1. MgZn5Te6 [P3m1]: MACE-MPA-0+D3(BJ) (machine-learned potential) (remark: without LO-TO splitting) maximum zone-center phonon frequency (no LO-TO splitting) 271 cm-1
2. Be3Mn3Se4Te2 [P3m1]: MACE-MPA-0 (machine-learned potential) (remark: not the ground state; without LO-TO splitting) maximum zone-center phonon frequency (no LO-TO splitting) 461 cm-1
3. Al4P3As [P-4m2], (001) plane strained biaxially by +2%, remaining dimensions unchanged: r2SCAN (remark: without LO-TO splitting) maximum zone-center phonon frequency (no LO-TO splitting) 448 cm-1
4. quaternary Heusler MnCoNiSn [F-43m], +1% biaxial strain in the (001) plane: PBEsol (remark: without LO-TO splitting) maximum zone-center phonon frequency (no LO-TO splitting) 236 cm-1
5. Au3Cu2In [P-6m2]: r2SCAN (remark: without LO-TO splitting) maximum zone-center phonon frequency (no LO-TO splitting) 212 cm-1
6. Hg3Zn5S5Se3 [P3m1]: PET-MAD-S 1.6 (machine-learned potential) (remark: without LO-TO splitting) maximum zone-center phonon frequency (no LO-TO splitting) 321 cm-1
7. Ga5AlN6 [Pmm2]: PBEsol (remark: without LO-TO splitting) maximum zone-center phonon frequency (no LO-TO splitting) 732 cm-1
8. CaAg3Ga2 [Cmmm], (001)-plane biaxial strain: +1%: PBEsol (remark: without LO-TO splitting) maximum zone-center phonon frequency (no LO-TO splitting) 222 cm-1
9. Cs3Au3P2 [R-3m], uniaxial strain ε = +1.5% along [11-20]: PBEsol (remark: without LO-TO splitting) maximum zone-center phonon frequency (no LO-TO splitting) 318 cm-1
10. RbAuICl [Cm], on the lattice of KAuICl: PBEsol (remark: without LO-TO splitting) maximum zone-center phonon frequency (no LO-TO splitting) 328 cm-1
11. NbCoMo4 [Cmmm]: PBEsol (remark: without LO-TO splitting) maximum zone-center phonon frequency (no LO-TO splitting) 251 cm-1
12. Hg7Se6Te [R3m], at 1 GPa: PBEsol (remark: without LO-TO splitting) maximum zone-center phonon frequency (no LO-TO splitting) 181 cm-1
13. Be4CdTe5 [I-4m2], uniaxial strain ε = +1.6% along [001]: PET-OMat-S (machine-learned potential) (remark: without LO-TO splitting) maximum zone-center phonon frequency (no LO-TO splitting) 505 cm-1
14. Cd2BeSeTe2 [P3m1]: r2SCAN (remark: without LO-TO splitting) maximum zone-center phonon frequency (no LO-TO splitting) 507 cm-1
15. Cu2Al3 [P-3m1], shear strain of +2.4% between the [11-20] and [0001] directions: HSE06 (remark: without LO-TO splitting) maximum zone-center phonon frequency (no LO-TO splitting) 348 cm-1
16. Mg2Zn2S3Te [Amm2], 2 GPa: r2SCAN (remark: without LO-TO splitting) maximum zone-center phonon frequency (no LO-TO splitting) 405 cm-1
17. Ga6N2P2SbAs [P1]: r2SCAN (remark: without LO-TO splitting) maximum zone-center phonon frequency (no LO-TO splitting) 593 cm-1
18. LiZnSO4F [C2/c]: r2SCAN (remark: without LO-TO splitting) maximum zone-center phonon frequency (no LO-TO splitting) 1159 cm-1
19. Al4PAsSb2 [R3m], shear strain of +1.2% between the [1-100] and [11-20] directions: r2SCAN (remark: without LO-TO splitting) maximum zone-center phonon frequency (no LO-TO splitting) 424 cm-1
20. BSiPN4 [R3]: r2SCAN+D4 (remark: without LO-TO splitting) maximum zone-center phonon frequency (no LO-TO splitting) 1403 cm-1
21. LuSbS [I4/mmm], same cell size and shape as LuSbSe: MACE-MPA-0 (machine-learned potential) (remark: without LO-TO splitting) maximum zone-center phonon frequency (no LO-TO splitting) 239 cm-1
22. V2WMo [Fm-3m], at 6 GPa: HSE06 (remark: without LO-TO splitting) maximum zone-center phonon frequency (no LO-TO splitting) 312 cm-1
23. C3BrN [P21/m], at 1 GPa: HSE06+D3 (remark: without LO-TO splitting) maximum zone-center phonon frequency (no LO-TO splitting) 2395 cm-1
24. Zr4PtAg [P4/mmm]: EAM (force field) (remark: without LO-TO splitting) maximum zone-center phonon frequency (no LO-TO splitting) 187 cm-1
25. BaSrSbF [P4/nmm], same cell size and shape as BaSrBiF: PBEsol (remark: without LO-TO splitting) maximum zone-center phonon frequency (no LO-TO splitting) 205 cm-1
26. baddeleyite-type NbNO, (010) plane strained biaxially by +1.5%, remaining dimensions unchanged: PBEsol (remark: without LO-TO splitting) maximum zone-center phonon frequency (no LO-TO splitting) 771 cm-1
27. Ti2Mo2C3 [C2/m]: r2SCAN (remark: without LO-TO splitting) maximum zone-center phonon frequency (no LO-TO splitting) 725 cm-1
28. Zr2SSe2Te [Pm]: rVV10 (remark: without LO-TO splitting) maximum zone-center phonon frequency (no LO-TO splitting) 283 cm-1
29. Ti2ZnGe [I4/mmm]: PBEsol (remark: without LO-TO splitting) maximum zone-center phonon frequency (no LO-TO splitting) 297 cm-1
30. CAl4Cl6O [R3m]: HSE06+D3(BJ) (remark: without LO-TO splitting) maximum zone-center phonon frequency (no LO-TO splitting) 2204 cm-1
31. Sn2Ge3SeTe4 [R3m], (11-20)-plane biaxial strain: -1.6%: rVV10 (remark: without LO-TO splitting) maximum zone-center phonon frequency (no LO-TO splitting) 164 cm-1
32. WVS3Se [P3m1], +1.5% biaxial strain in the (0001) plane, other dimensions held: rVV10 (remark: without LO-TO splitting) maximum zone-center phonon frequency (no LO-TO splitting) 387 cm-1